CdHgSSe [#160] was studied in HSEsol, where its calculated electronic band gap equals 0.67 eV.
Within LDA, Hf4Zr2Ni3Pt3Ge6 [#25] (remark: doubtful: it includes the strain energy of another functional's geometry) is found to have an enthalpy of formation of -0.91 eV per atom.
Within PBEsol, Al4PSbAs2 [#6] (remark: doubtful) is found to have a ⟨ε∞⟩ of 10.04 and a direction-averaged n(0) of 3.168.
Within MACE-MPA-0 (machine-learned potential), In2PSb [#160] is found to have an incompressibility of 48 GPa.
ZnCd4S4Se [Cm] was studied in r2SCAN, where its density equals 4.833 g cm⁻³, its mean NN distance equals 2.475 Å, its lattice parameter a equals 21.49 Å, its lattice constant b equals 4.103 Å, its cell length c equals 5.845 Å and its conventional-cell β equals 105.6 deg.
Within r2SCAN+D3(BJ), a two-dimensional (2D) nanosheet of BiSbSeTe2 [#11] (1-layer slab) is found to have a calculated minimum direct band gap of 1.270 eV.
Fe2Te3Se [#6] was studied in PBEsol, where its enthalpy of formation equals -0.28 eV per atom.
Sn2SiGe7 [Cm] was studied in PBEsol, where its volume equals 24.7 Å^3/atom.
Within PBEsol, a neutral Va_Ag center (next to 9 Ag and 3 Au) in AuAg3 [#187] (Ag-rich limit, 36-atom supercell) is found to have an energy of formation of 0.94 eV.
ZnCdGeSiO6 [#146] was studied in PBE (remark: doubtful), where its directionally averaged hole effective mass (harmonic mean) equals 2.510 m_e.
In the lab, SiC (6H, P63mc) shows a band gap of 3.05 eV (298 K). Within rev-vdW-DF2, SiC [P-6m2] is found to have a calculated electronic band gap of 1.60 eV.
Within r2SCAN+D3(BJ), a Re_W center (site 3 of 4) in W2S3Se [#25] (1/8 substitution) is found to have a substitutional energy of 1.85 eV.